Calculations on La2Ir2Ga3Sb3 in Cm (+2% biaxial strain in the (001) plane) with GGA-PBE yield a DOS within ~0.2 eV of E<sub>F</sub> of 0.352 states/eV per atom, a strain energy per atom of 6.641 meV atom⁻¹ and a mean in-plane stress σ<sub>∥</sub> (positive = tensile) of 2.364 GPa.
With r²SCAN, we obtain for hcp Li in P63/mmc a DOS within ~0.2 eV of E<sub>F</sub> of 0.452 states/eV per atom and a mean Fermi velocity ⟨v<sub>F</sub>⟩ of 8.436 10⁵ m/s.